Simulation summary

DFT (PBEsol) run on Ca2IrO4 (Cmmm), neutral Ir-on-Ca antisite, 28-atom cell, from the pure elements finished: formation energy = 6.40 eV
r2SCAN+rVV10 run on CaPd4Au8 (#12), neutral Au vacancy (V_{Au}) (14-fold site), 26-atom cell, from the pure elements finished: formation energy = 1.02 eV